Relaxed structures from a DFT study of H2O adsorbed on Ir(111) precovered with 1.9 (EtCp) per nm²

They can include metastable forms and reference structures, such as a clean host or a free molecule. Learned potentials proposed many of the starting structures, and made any amorphous part.

A slab (C21H29Ir150O), relaxed in rev-vdW-DF2 with the first 100 atoms held:
201
Lattice="13.643 0 0 -6.8215 11.8152 0 0 0 30" pbc="T T F"
Ir 1.364 0.788 6
Ir 4.093 0.788 6
Ir 6.821 0.788 6
Ir 9.55 0.788 6
Ir 12.279 0.788 6
Ir 0 3.151 6
Ir 2.729 3.151 6
Ir 5.457 3.151 6
Ir 8.186 3.151 6
Ir 10.914 3.151 6
Ir -1.364 5.514 6
Ir 1.364 5.514 6
Ir 4.093 5.514 6
Ir 6.822 5.514 6
Ir 9.55 5.514 6
Ir -2.729 7.877 6
Ir 0 7.877 6
Ir 2.729 7.877 6
Ir 5.457 7.877 6
Ir 8.186 7.877 6
Ir -4.093 10.24 6
Ir -1.364 10.24 6
Ir 1.364 10.24 6
Ir 4.093 10.24 6
Ir 6.822 10.24 6
Ir 0 0 8.228
Ir 2.729 0 8.228
Ir 5.457 0 8.228
Ir 8.186 0 8.228
Ir 10.914 0 8.228
Ir -1.364 2.363 8.228
Ir 1.364 2.363 8.228
Ir 4.093 2.363 8.228
Ir 6.822 2.363 8.228
Ir 9.55 2.363 8.228
Ir -2.729 4.726 8.228
Ir 0 4.726 8.228
Ir 2.729 4.726 8.228
Ir 5.457 4.726 8.228
Ir 8.186 4.726 8.228
Ir -4.093 7.089 8.228
Ir -1.364 7.089 8.228
Ir 1.364 7.089 8.228
Ir 4.093 7.089 8.228
Ir 6.821 7.089 8.228
Ir -5.457 9.452 8.228
Ir -2.729 9.452 8.228
Ir 0 9.452 8.228
Ir 2.729 9.452 8.228
Ir 5.457 9.452 8.228
Ir 0 1.575 10.456
Ir 2.729 1.575 10.456
Ir 5.457 1.575 10.456
Ir 8.186 1.575 10.456
Ir 10.914 1.575 10.456
Ir -1.364 3.938 10.456
Ir 1.364 3.938 10.456
Ir 4.093 3.938 10.456
Ir 6.822 3.938 10.456
Ir 9.55 3.938 10.456
Ir -2.729 6.301 10.456
Ir 0 6.301 10.456
Ir 2.729 6.301 10.456
Ir 5.457 6.301 10.456
Ir 8.186 6.301 10.456
Ir -4.093 8.665 10.456
Ir -1.364 8.665 10.456
Ir 1.364 8.665 10.456
Ir 4.093 8.665 10.456
Ir 6.821 8.665 10.456
Ir -5.457 11.027 10.456
Ir -2.729 11.027 10.456
Ir 0 11.027 10.456
Ir 2.729 11.027 10.456
Ir 5.457 11.027 10.456
Ir 1.364 0.788 12.684
Ir 4.093 0.788 12.684
Ir 6.821 0.788 12.684
Ir 9.55 0.788 12.684
Ir 12.279 0.788 12.684
Ir 0 3.151 12.684
Ir 2.729 3.151 12.684
Ir 5.457 3.151 12.684
Ir 8.186 3.151 12.684
Ir 10.914 3.151 12.684
Ir -1.364 5.514 12.684
Ir 1.364 5.514 12.684
Ir 4.093 5.514 12.684
Ir 6.822 5.514 12.684
Ir 9.55 5.514 12.684
Ir -2.729 7.877 12.684
Ir 0 7.877 12.684
Ir 2.729 7.877 12.684
Ir 5.457 7.877 12.684
Ir 8.186 7.877 12.684
Ir -4.093 10.24 12.684
Ir -1.364 10.24 12.684
Ir 1.364 10.24 12.684
Ir 4.093 10.24 12.684
Ir 6.822 10.24 12.684
Ir 0.004 0 14.9
Ir 2.732 0.004 14.914
Ir 8.189 0.009 14.904
Ir 10.918 0.02 14.921
Ir 1.38 2.359 14.912
Ir 4.083 2.358 14.912
Ir 6.824 2.36 14.906
Ir 9.554 2.363 14.915
Ir 12.266 2.353 14.91
Ir 0.001 4.722 14.894
Ir 2.739 4.736 14.894
Ir 5.458 4.739 14.906
Ir 8.195 4.723 14.901
Ir 10.9 4.711 14.9
Ir -1.365 7.09 14.891
Ir 1.381 7.078 14.908
Ir 4.097 7.084 14.917
Ir 6.801 7.077 14.919
Ir 9.548 7.087 14.891
Ir 2.736 9.449 14.902
Ir 5.453 9.448 14.903
Ir -5.456 9.463 14.902
Ir -2.727 9.477 14.913
Ir 0.003 9.456 14.89
Ir -1.377 11.811 14.9
Ir 5.48 1.586 17.047
Ir 4.099 3.932 17.045
Ir 6.808 3.946 17.047
Ir -1.337 3.959 17.049
Ir -0.015 1.582 17.051
Ir 1.345 3.95 17.059
Ir -2.724 6.322 17.07
Ir -0.022 6.297 17.076
Ir 8.204 6.311 17.067
Ir -4.087 8.634 17.052
Ir -1.351 8.655 17.07
Ir 1.333 8.68 17.052
Ir 6.843 8.677 17.059
Ir 0.005 11.009 17.07
Ir 2.72 11.002 17.058
Ir 5.469 11.025 17.07
Ir 8.169 1.549 17.157
Ir 9.543 3.964 17.247
Ir 4.098 8.685 17.154
Ir -5.468 11.012 17.155
Ir 2.719 1.604 17.258
Ir 10.933 1.551 17.324
Ir 2.697 6.299 17.252
Ir 5.491 6.311 17.329
Ir -2.713 10.997 17.32
C 8.692 1.857 19.197
C 8.82 3.344 19.248
C 4.062 8.077 19.194
C -4.963 11.336 19.199
C 4.188 0.047 19.336
C 2.027 1.006 19.262
C 3.428 1.327 19.305
C 11.004 2.454 19.337
C 10.209 3.711 19.3
C 3.287 5.811 19.307
C 4.774 5.799 19.341
C 2.864 7.183 19.253
C 10.099 1.332 19.353
H 0.246 4.054 19.398
C 5.25 7.162 19.354
C -3.574 10.768 19.35
H 8.02 6.319 19.546
H 5.455 11.225 19.525
H 8.012 3.973 19.622
H 1.905 7.539 19.636
H 6.86 8.553 19.635
H -3.934 8.667 19.595
H -1.401 8.877 19.553
H 1.251 1.66 19.665
H 3.832 2.242 19.74
H 10.588 4.638 19.731
H 2.69 5.003 19.735
H 2.948 11.054 19.696
H 7.928 1.402 19.842
H 11.999 2.447 19.784
H 5.318 4.963 19.785
H 4.046 8.962 19.843
H -5.736 10.9 19.848
H -1.637 11.808 19.776
C -3.413 9.486 20.133
C 10.309 0.082 20.175
C 6.428 7.67 20.154
O 0.315 3.972 20.381
C 7.526 6.669 20.475
C -1.993 9.058 20.471
C 4.931 11.51 20.461
H 0.021 4.843 20.698
H 12.316 0.523 20.919
H 7.133 5.79 21.01
H -2.003 8.12 21.048
H 9.784 0.262 21.136
H 8.3 7.13 21.107
H 6.004 8.062 21.101
H -3.985 9.632 21.073
H -1.465 9.82 21.064
H 4.977 10.652 21.148

A slab (C21H29Ir150O), relaxed in rev-vdW-DF2 with the first 100 atoms held:
201
Lattice="13.643 0 0 -6.8215 11.8152 0 0 0 30" pbc="T T F"
Ir 1.364 0.788 6
Ir 4.093 0.788 6
Ir 6.821 0.788 6
Ir 9.55 0.788 6
Ir 12.279 0.788 6
Ir 0 3.151 6
Ir 2.729 3.151 6
Ir 5.457 3.151 6
Ir 8.186 3.151 6
Ir 10.914 3.151 6
Ir -1.364 5.514 6
Ir 1.364 5.514 6
Ir 4.093 5.514 6
Ir 6.822 5.514 6
Ir 9.55 5.514 6
Ir -2.729 7.877 6
Ir 0 7.877 6
Ir 2.729 7.877 6
Ir 5.457 7.877 6
Ir 8.186 7.877 6
Ir -4.093 10.24 6
Ir -1.364 10.24 6
Ir 1.364 10.24 6
Ir 4.093 10.24 6
Ir 6.822 10.24 6
Ir 0 0 8.228
Ir 2.729 0 8.228
Ir 5.457 0 8.228
Ir 8.186 0 8.228
Ir 10.914 0 8.228
Ir -1.364 2.363 8.228
Ir 1.364 2.363 8.228
Ir 4.093 2.363 8.228
Ir 6.822 2.363 8.228
Ir 9.55 2.363 8.228
Ir -2.729 4.726 8.228
Ir 0 4.726 8.228
Ir 2.729 4.726 8.228
Ir 5.457 4.726 8.228
Ir 8.186 4.726 8.228
Ir -4.093 7.089 8.228
Ir -1.364 7.089 8.228
Ir 1.364 7.089 8.228
Ir 4.093 7.089 8.228
Ir 6.821 7.089 8.228
Ir -5.457 9.452 8.228
Ir -2.729 9.452 8.228
Ir 0 9.452 8.228
Ir 2.729 9.452 8.228
Ir 5.457 9.452 8.228
Ir 0 1.575 10.456
Ir 2.729 1.575 10.456
Ir 5.457 1.575 10.456
Ir 8.186 1.575 10.456
Ir 10.914 1.575 10.456
Ir -1.364 3.938 10.456
Ir 1.364 3.938 10.456
Ir 4.093 3.938 10.456
Ir 6.822 3.938 10.456
Ir 9.55 3.938 10.456
Ir -2.729 6.301 10.456
Ir 0 6.301 10.456
Ir 2.729 6.301 10.456
Ir 5.457 6.301 10.456
Ir 8.186 6.301 10.456
Ir -4.093 8.665 10.456
Ir -1.364 8.665 10.456
Ir 1.364 8.665 10.456
Ir 4.093 8.665 10.456
Ir 6.821 8.665 10.456
Ir -5.457 11.027 10.456
Ir -2.729 11.027 10.456
Ir 0 11.027 10.456
Ir 2.729 11.027 10.456
Ir 5.457 11.027 10.456
Ir 1.364 0.788 12.684
Ir 4.093 0.788 12.684
Ir 6.821 0.788 12.684
Ir 9.55 0.788 12.684
Ir 12.279 0.788 12.684
Ir 0 3.151 12.684
Ir 2.729 3.151 12.684
Ir 5.457 3.151 12.684
Ir 8.186 3.151 12.684
Ir 10.914 3.151 12.684
Ir -1.364 5.514 12.684
Ir 1.364 5.514 12.684
Ir 4.093 5.514 12.684
Ir 6.822 5.514 12.684
Ir 9.55 5.514 12.684
Ir -2.729 7.877 12.684
Ir 0 7.877 12.684
Ir 2.729 7.877 12.684
Ir 5.457 7.877 12.684
Ir 8.186 7.877 12.684
Ir -4.093 10.24 12.684
Ir -1.364 10.24 12.684
Ir 1.364 10.24 12.684
Ir 4.093 10.24 12.684
Ir 6.822 10.24 12.684
Ir 0.003 0.009 14.905
Ir 2.732 0.021 14.921
Ir 5.461 0 14.9
Ir 8.189 0.004 14.914
Ir -1.361 2.36 14.906
Ir 1.369 2.363 14.917
Ir 4.08 2.353 14.91
Ir 6.837 2.359 14.912
Ir 9.54 2.358 14.912
Ir -2.728 4.737 14.904
Ir 0.01 4.723 14.901
Ir 2.715 4.712 14.9
Ir 5.458 4.722 14.894
Ir 8.195 4.736 14.894
Ir -4.089 7.085 14.916
Ir -1.383 7.075 14.918
Ir 1.363 7.088 14.889
Ir 4.093 7.09 14.892
Ir 6.839 7.078 14.909
Ir -5.449 9.448 14.903
Ir -2.733 9.448 14.903
Ir 0.001 9.463 14.901
Ir 2.731 9.477 14.913
Ir 5.46 9.457 14.89
Ir 4.08 11.811 14.901
Ir 10.937 1.586 17.048
Ir -1.376 3.946 17.045
Ir 9.555 3.93 17.044
Ir 4.12 3.96 17.049
Ir 5.442 1.582 17.052
Ir 6.802 3.95 17.059
Ir 0.019 6.312 17.066
Ir 2.732 6.323 17.071
Ir 5.436 6.297 17.077
Ir 1.369 8.632 17.052
Ir -1.343 8.679 17.056
Ir 4.107 8.656 17.071
Ir 6.791 8.68 17.053
Ir -5.466 11.002 17.059
Ir -2.718 11.025 17.071
Ir 5.463 11.01 17.071
Ir -0.017 1.552 17.161
Ir 1.355 3.968 17.248
Ir -4.087 8.686 17.158
Ir -0.011 11.011 17.154
Ir 2.746 1.551 17.324
Ir 8.176 1.602 17.259
Ir -2.699 6.309 17.302
Ir 8.153 6.301 17.256
Ir 2.743 10.995 17.322
C 0.506 1.875 19.2
C -4.096 8.063 19.2
C 0.489 11.335 19.198
C 9.64 0.041 19.338
C 7.481 1.004 19.262
C 8.883 1.322 19.306
C 2.824 2.455 19.335
C 0.646 3.363 19.253
C 2.038 3.717 19.299
C 8.757 5.8 19.305
C 10.244 5.778 19.319
C -2.912 7.137 19.325
C 8.345 7.177 19.263
C 1.91 1.34 19.354
H 5.706 4.064 19.397
C 1.877 10.764 19.352
H 4.037 8.856 19.55
H -2.738 11.227 19.53
H -0.154 4.001 19.631
H 1.501 8.664 19.612
H 6.707 1.66 19.664
H 9.289 2.237 19.742
H 2.428 4.643 19.724
H 8.158 4.995 19.736
H 7.39 7.536 19.651
H -1.341 8.551 19.699
H -5.245 11.061 19.695
H -0.259 1.425 19.848
H 3.819 2.441 19.782
H -2.848 4.944 19.76
H -4.099 8.948 19.849
H -0.286 10.901 19.846
H 3.815 11.8 19.78
H -0.857 6.865 19.886
C -1.683 7.569 20.084
C 2.034 9.484 20.14
C 2.115 0.089 20.176
O 5.778 3.977 20.38
C 3.453 9.049 20.471
C -3.263 11.516 20.465
H 5.496 4.851 20.701
H 4.123 0.529 20.92
H 1.589 0.269 21.136
H 3.442 8.116 21.055
H 1.471 9.64 21.084
H 3.992 9.812 21.053
H -3.219 10.661 21.156
C -1.954 7.66 21.592
H -2.771 8.363 21.815
H -2.237 6.678 22
H -1.056 8.005 22.126

A slab (C21H29Ir150O), relaxed in rev-vdW-DF2 with the first 100 atoms held:
201
Lattice="13.643 0 0 -6.8215 11.8152 0 0 0 30" pbc="T T F"
Ir 1.364 0.788 6
Ir 4.093 0.788 6
Ir 6.821 0.788 6
Ir 9.55 0.788 6
Ir 12.279 0.788 6
Ir 0 3.151 6
Ir 2.729 3.151 6
Ir 5.457 3.151 6
Ir 8.186 3.151 6
Ir 10.914 3.151 6
Ir -1.364 5.514 6
Ir 1.364 5.514 6
Ir 4.093 5.514 6
Ir 6.822 5.514 6
Ir 9.55 5.514 6
Ir -2.729 7.877 6
Ir 0 7.877 6
Ir 2.729 7.877 6
Ir 5.457 7.877 6
Ir 8.186 7.877 6
Ir -4.093 10.24 6
Ir -1.364 10.24 6
Ir 1.364 10.24 6
Ir 4.093 10.24 6
Ir 6.822 10.24 6
Ir 0 0 8.228
Ir 2.729 0 8.228
Ir 5.457 0 8.228
Ir 8.186 0 8.228
Ir 10.914 0 8.228
Ir -1.364 2.363 8.228
Ir 1.364 2.363 8.228
Ir 4.093 2.363 8.228
Ir 6.822 2.363 8.228
Ir 9.55 2.363 8.228
Ir -2.729 4.726 8.228
Ir 0 4.726 8.228
Ir 2.729 4.726 8.228
Ir 5.457 4.726 8.228
Ir 8.186 4.726 8.228
Ir -4.093 7.089 8.228
Ir -1.364 7.089 8.228
Ir 1.364 7.089 8.228
Ir 4.093 7.089 8.228
Ir 6.821 7.089 8.228
Ir -5.457 9.452 8.228
Ir -2.729 9.452 8.228
Ir 0 9.452 8.228
Ir 2.729 9.452 8.228
Ir 5.457 9.452 8.228
Ir 0 1.575 10.456
Ir 2.729 1.575 10.456
Ir 5.457 1.575 10.456
Ir 8.186 1.575 10.456
Ir 10.914 1.575 10.456
Ir -1.364 3.938 10.456
Ir 1.364 3.938 10.456
Ir 4.093 3.938 10.456
Ir 6.822 3.938 10.456
Ir 9.55 3.938 10.456
Ir -2.729 6.301 10.456
Ir 0 6.301 10.456
Ir 2.729 6.301 10.456
Ir 5.457 6.301 10.456
Ir 8.186 6.301 10.456
Ir -4.093 8.665 10.456
Ir -1.364 8.665 10.456
Ir 1.364 8.665 10.456
Ir 4.093 8.665 10.456
Ir 6.821 8.665 10.456
Ir -5.457 11.027 10.456
Ir -2.729 11.027 10.456
Ir 0 11.027 10.456
Ir 2.729 11.027 10.456
Ir 5.457 11.027 10.456
Ir 1.364 0.788 12.684
Ir 4.093 0.788 12.684
Ir 6.821 0.788 12.684
Ir 9.55 0.788 12.684
Ir 12.279 0.788 12.684
Ir 0 3.151 12.684
Ir 2.729 3.151 12.684
Ir 5.457 3.151 12.684
Ir 8.186 3.151 12.684
Ir 10.914 3.151 12.684
Ir -1.364 5.514 12.684
Ir 1.364 5.514 12.684
Ir 4.093 5.514 12.684
Ir 6.822 5.514 12.684
Ir 9.55 5.514 12.684
Ir -2.729 7.877 12.684
Ir 0 7.877 12.684
Ir 2.729 7.877 12.684
Ir 5.457 7.877 12.684
Ir 8.186 7.877 12.684
Ir -4.093 10.24 12.684
Ir -1.364 10.24 12.684
Ir 1.364 10.24 12.684
Ir 4.093 10.24 12.684
Ir 6.822 10.24 12.684
Ir -0.002 0.013 14.901
Ir 10.913 0.01 14.909
Ir 9.566 2.349 14.918
Ir 1.35 2.351 14.91
Ir 4.094 2.363 14.893
Ir 6.826 2.363 14.895
Ir 12.278 2.359 14.912
Ir -2.724 4.722 14.9
Ir -0.008 4.721 14.905
Ir 2.728 4.727 14.893
Ir 5.462 4.743 14.903
Ir 8.188 4.741 14.91
Ir -1.36 7.096 14.904
Ir 1.368 7.107 14.916
Ir 4.103 7.078 14.909
Ir 6.824 7.085 14.913
Ir 9.54 7.077 14.915
Ir -2.722 9.447 14.903
Ir 2.717 9.445 14.909
Ir 5.462 9.448 14.905
Ir 8.179 9.445 14.903
Ir 0.006 9.451 14.914
Ir -4.094 11.811 14.892
Ir -1.344 11.805 14.909
Ir 1.361 11.804 14.899
Ir 6.815 3.9 17.047
Ir 4.082 8.669 17.049
Ir 2.74 11.031 17.047
Ir 5.456 11 17.045
Ir 2.745 1.574 17.074
Ir 5.453 1.595 17.077
Ir 8.166 1.59 17.068
Ir 4.077 3.924 17.076
Ir 9.539 3.944 17.052
Ir 1.399 3.951 17.058
Ir -2.72 6.296 17.069
Ir 0.003 6.275 17.063
Ir 2.727 6.279 17.072
Ir -4.074 8.682 17.056
Ir -5.439 11.028 17.069
Ir -2.756 11.046 17.054
Ir -1.368 3.964 17.154
Ir -1.389 8.657 17.153
Ir 6.822 8.694 17.16
Ir 0.032 1.575 17.265
Ir 10.89 1.569 17.274
Ir 5.432 6.294 17.265
Ir 8.214 6.296 17.27
Ir 1.372 8.64 17.28
Ir -0.013 11.057 17.261
C -1.375 3.396 19.215
C 6.828 8.114 19.218
C -0.913 8.961 19.217
C -0.589 1.114 19.312
C 11.564 1.088 19.311
C 11.099 2.449 19.263
C -0.178 2.489 19.258
C 6.075 5.819 19.306
C 7.565 5.816 19.307
C 5.642 7.189 19.262
C 8.009 7.182 19.262
C 0.476 8.383 19.27
C 1.453 9.438 19.316
C -0.686 10.448 19.26
C 0.72 10.735 19.309
H -4.02 11.597 19.431
H 0.776 2.846 19.654
H 10.141 2.771 19.679
H 5.499 5.002 19.742
H 8.133 4.995 19.748
H 0.652 7.385 19.678
H 4.687 7.528 19.67
H 8.963 7.518 19.673
H -1.457 11.105 19.671
H 1.146 11.64 19.745
H 0.008 0.32 19.762
H 11.006 0.262 19.755
H 2.443 9.342 19.764
H -2.303 5.156 20.009
H -0.539 5.213 19.995
H -2.13 7.358 19.974
H -2.895 8.955 20.017
H 5.934 9.885 20.028
H 7.702 9.914 20.008
C -1.399 4.552 20.203
C -1.946 8.422 20.197
C 6.832 9.268 20.21
H 3.191 0.869 20.43
O -3.913 11.754 20.399
C -1.373 4.092 21.667
C -1.527 8.596 21.662
C 6.864 8.799 21.671
H -0.463 3.515 21.89
H 11.404 3.454 21.902
H -0.59 8.059 21.88
H 5.991 8.173 21.915
H 7.769 8.208 21.88
H -1.377 9.658 21.908
H -1.398 4.957 22.346
H -2.304 8.205 22.336
H 6.866 9.661 22.354
